DFT results

Formula, Symmetry, System, Theory, Remark, Formation energy [eV per atom], lab value
SrCa2PbTe4, P2/m, -, WC, -, -1.41, -
Al6N3As2P, Cm, -, r²SCAN, -, -0.88, -
Cd2Zn3Te2O3, P1, -, LDA, doubtful: it includes the strain energy of another functional's geometry, -0.91, -
MnIrCoAl, P4_222, -, r²SCAN, -, -0.56, -
Hf6ScGaN, F-43m, -, LAK, doubtful: it includes the strain energy of another functional's geometry, -0.38, -
FeTi2BiO6, I4mm, -, r²SCAN, -, -2.35, -
Rh8Al5Ga3, P1, "P1 site ordering, fraction of unlike pairs = 58%", vdW-DF3-opt1, doubtful: it includes the strain energy of another functional's geometry, -0.79, -
WCo7, Fm-3m, -, r²SCAN, -, 0.15, -
C6Cl2As2S4, P2_1/c, -, r²SCAN+D3(BJ)-ATM, doubtful: it includes the strain energy of another functional's geometry, 0.11, -
Ba4La4Sb3As, Amm2, -, r²SCAN, -, -1.08, -
Li4SrCS, P-6m2, -, MACE-MPA-0 (machine-learned potential), -, -0.07, -
Au2B2S2TeSe, C2, -, r²SCAN, -, -0.04, -
Mn2Ni4SiGe, P4/mmm, -, optB88-vdW, doubtful: it includes the strain energy of another functional's geometry, -0.23, -
TiNiAgAl, F-43m, -, r²SCAN-L, -, -0.15, -
Sc2Al2GaN5, R-3m, -, r²SCAN, -, -1.41, -
ZrTaSnS6, Cm, -, PET-MAD-S 1.6 (machine-learned potential), doubtful: it includes the strain energy of another functional's geometry, -1.16, -
Sn2Zn5S7, R3m, -, PBEsol+D3(BJ), doubtful: it includes the strain energy of another functional's geometry, -0.67, -
SnS, Imm2, -, rev-vdW-DF2, -, -0.54, SnS (Pnma): formation enthalpy = -100 kJ/mol (298 K)
SnAs4Se7, P-3m1, -, rev-vdW-DF2, -, -0.17, -
Cu6InGe, P4/mmm, -, vdW-DF, doubtful: it includes the strain energy of another functional's geometry, 0.16, -
Ni9Cd3CN2, P-3m1, -, SevenNet-0 (machine-learned potential), -, -0.08, -
TiNb2PtCu6, P4mm, -, SCAN, doubtful: it includes the strain energy of another functional's geometry, -0.13, -
MgZrCoIn, F-43m, -, SevenNet-0 (machine-learned potential), -, -0.05, -
Lu3PtAu2, P4/mmm, -, GGA-PBEsol, -, -0.98, -